Simulation summary

Formula & Case & Theory & Remark & Result \\
\hline
the gas-phase dissociative electron attachment e⁻ + GaCl2(NH2) → GaCl2⁻ + NH2 & - & ωB97M-V//ωB97X-D3(BJ) & not checked against measurements & thermochemical threshold E_th(0 K) 0.56 eV \\
N_O in amorphous In-Zn oxide (In:Zn = 1:2) & at an O site with original Zn–O bonds of 1.95 and 1.98 Å and In–O bonds of 2.17 and 2.28 Å & HISS & a learned potential made the glass; not checked against measurements, and a related check on crystals missed; a single hole may be bound too weakly; one site in one model & E_CBM - E(+/0) 1.11 eV; E_CBM - E(0/-) 0.46 eV; E(+/0) - E_VBM 1.82 eV; E(0/-) - E_VBM 2.47 eV \\